Computed values

Rh self-diffusion along the coincidence interface of Rh(111) with β-Si3N4(0001), domain-matched at 25:3 surface unit cells, 30° twist, Si<sub>3</sub>N<sub>4</sub> carrying strains of 2% and 2% by DFT-PBEsol (remark: the same calculation in r2SCAN missed its lab check; an idealized interface) -> migration barrier of the Rh vacancy (along [-101]) 1.34 eV, migration barrier of the Rh vacancy (along [1-21]) 1.34 eV, migration barrier of the Rh self-interstitial (along [-101]) 2.46 eV, migration barrier of the Rh self-interstitial (along [1-21]) 2.46 eV
host-atom diffusion along the Σ9 (114)[1-10] symmetric tilt CSL boundary in Rh (fcc) by RPBE (remark: the same calculation in r2SCAN missed its lab check) -> migration barrier of the Rh vacancy (along [1-10]) 0.84 eV, migration barrier of the Rh vacancy (along [22-1]) 1.23 eV, migration barrier of the Rh self-interstitial (along [1-10]) 0.06 eV, migration barrier of the Rh self-interstitial (along [22-1]) 0.32 eV
Rh self-diffusion along the coincidence interface of Rh(111) with N-terminated TiN(111), domain-matched at 16:13 surface unit cells, 13.9° twist, TiN carrying strains of -0.4% and -0.4% by DFT-r2SCAN (remark: this method missed its lab check; an idealized interface) -> migration barrier of the Rh vacancy (along [-101]) 1.39 eV, migration barrier of the Rh vacancy (along [1-21]) 1.39 eV, migration barrier of the Rh self-interstitial (along [-101]) 1.52 eV, migration barrier of the Rh self-interstitial (along [1-21]) 1.52 eV